First-principles data

Crystal; Symmetry; Case; measured; Theory; Remark; Result
SnHfS4; P3m1; -; -; GLLB-SC; -; reciprocal of the direction-averaged inverse hole effective mass 1.046 m0
orthorhombic SnGeO4; Pmn2_1, #31; -; -; PBEsol; -; reciprocal of the direction-averaged inverse hole effective mass 1.428 m0
trigonal W2Mo2SeTe7; P3m1, #156; -; -; PW91; -; reciprocal of the direction-averaged inverse hole effective mass 1.348 m0
monoclinic AgBiCl4; C2/m, #12; -; -; vdW-DF-C09; doubtful; reciprocal of the direction-averaged inverse hole effective mass 1.688 m0
monoclinic Mg3CdZn4S8; Pm, #6; -; -; mBJ; -; reciprocal of the direction-averaged inverse hole effective mass 0.848 m0
tetragonal GeSi5N8; I-4, #82; -; -; PBEsol; doubtful; reciprocal of the direction-averaged inverse hole effective mass 1.372 m0
monoclinic Ga2Al2P3As; Pm, #6; -; -; PBEsol; -; reciprocal of the direction-averaged inverse hole effective mass 0.227 m0
rhombohedral NaCu3OS; R3m, #160; -; -; PBE+U+D3; doubtful; reciprocal of the direction-averaged inverse hole effective mass 1.824 m0
CsRbPtI6; F-43m; -0.8% biaxial strain in the (111) plane; -; PBEsol; doubtful: the gap is so narrow that the bands may be inverted; reciprocal of the direction-averaged inverse hole effective mass 0.724 m0
hexagonal K6HgTe4; P6_3mc, #186; -; -; PBE; -; reciprocal of the direction-averaged inverse hole effective mass 0.771 m0
alpha-germanium(II) telluride; R3m, #160; -; hole mass 0.3 m_e (2e+20 carriers per cm³, density-of-states); PBE; -; reciprocal of the direction-averaged inverse hole effective mass 0.237 m0
Zn3In2Si3N8; Pm; -; -; LDA; -; reciprocal of the direction-averaged inverse hole effective mass 0.824 m0
Al2O3; R-3; -4.5% biaxial strain in the (0001) plane, other dimensions held; -; mBJ; doubtful; reciprocal of the direction-averaged inverse hole effective mass 1.631 m0
monoclinic Zn2GaAl3O8; Cm, #8; -1% uniaxial strain parallel to [001]; -; vdW-DF-C09; doubtful; reciprocal of the direction-averaged inverse hole effective mass 1.503 m0
thortveitite-type indium pyrosilicate; -; +2.4% uniaxial strain parallel to [100]; -; PBEsol; doubtful; reciprocal of the direction-averaged inverse hole effective mass 2.391 m0
orthorhombic lithium orthophosphate (Li3PO4); Pnma, #62; -; -; LDA; doubtful; reciprocal of the direction-averaged inverse hole effective mass 3.917 m0
orthorhombic AlB7P8; Fmm2, #42; -; -; GFN1-xTB (tight binding); -; reciprocal of the direction-averaged inverse hole effective mass 0.961 m0
BaSr2Hf3O9; Cmmm; on the lattice of BaSr2Ti3O9; -; PBE; -; reciprocal of the direction-averaged inverse hole effective mass 1.137 m0
trigonal PbZnSeTe; P3m1, #156; in the PbCdSeTe lattice; -; PBE; -; reciprocal of the direction-averaged inverse hole effective mass 0.543 m0
tetragonal BaSrHf2O6; P4/mmm, #123; -; -; r2SCAN; doubtful; reciprocal of the direction-averaged inverse hole effective mass 1.257 m0
orthorhombic Ga2AlP3; C222, #21; -1.5% isotropic strain within the (010) plane; -; PBE; -; "reciprocal of the direction-averaged inverse hole effective mass 0.264 m0; strain energy E_s 4.220 meV per atom; average in-plane stress (σ_xx + σ_yy)/2 (tensile > 0) -2.099 GPa"
Li6O2ClBr; P4/mmm; +2% biaxial strain in the (001) plane, other dimensions held; -; TPSS; doubtful; reciprocal of the direction-averaged inverse hole effective mass 1.206 m0
rhombohedral Hf3Si3N8; R3, #146; strained +3.38% in shear between [0001] and [1-100]; -; PBEsol; -; "reciprocal of the direction-averaged inverse hole effective mass 1.355 m0; strain energy E_s 2.926 meV per atom; tangential stress 2.393 GPa"
rhombohedral Ba2BiTaO6; -; -2% uniaxial strain parallel to [1-100]; -; PBE; doubtful: the cells may differ in a second way, such as a distortion that only some of them made, so their differences needn't come from the stated change; "reciprocal of the direction-averaged inverse hole effective mass 0.436 m0; strain energy E_s 0.100 meV per atom; uniaxial stress (+ tensile, − compressive) -1.191 GPa"
monoclinic Li2TaNbO6; C2, #5; +2% uniaxial strain parallel to [010]; -; PBE; -; reciprocal of the direction-averaged inverse hole effective mass 1.487 m0
tetragonal CdSnO2; P4/nmm, #129; at 1 gigapascals; -; PBE+D3(BJ); -; reciprocal of the direction-averaged inverse hole effective mass 0.768 m0
Ba2ZrTiO6; P4/mmm; -; -; PBEsol; doubtful; reciprocal of the direction-averaged inverse hole effective mass 1.162 m0
monoclinic YSc3Al2N6; C2, #5; (001) biaxial strain, ε_∥ = +2%, ε_⊥ = 0; -; r2SCAN; -; "reciprocal of the direction-averaged inverse hole effective mass 0.416 m0; strain energy E_s 14.20 meV per atom; average in-plane stress (σ_xx + σ_yy)/2 (tensile > 0) 9.880 GPa"
orthorhombic Zr3N2O3; Cmc2_1, #36; -2.25% isotropic strain within the (001) plane; -; r2SCAN; -; "reciprocal of the direction-averaged inverse hole effective mass 1.628 m0; average in-plane stress (σ_xx + σ_yy)/2 (tensile > 0) -8.905 GPa"
orthorhombic InGaO3; Pnma, #62; -; -; r2SCAN; doubtful: two programs disagree under PBEsol; reciprocal of the direction-averaged inverse hole effective mass 2.550 m0
monoclinic WMoO6; P2_1/m, #11; -; -; WC; -; reciprocal of the direction-averaged inverse hole effective mass 1.716 m0
monoclinic Al4N3F3; C2, #5; +1% isotropic strain within the (001) plane; -; r2SCAN; -; "reciprocal of the direction-averaged inverse hole effective mass 2.210 m0; strain energy E_s 1.872 meV per atom; average in-plane stress (σ_xx + σ_yy)/2 (tensile > 0) 3.396 GPa"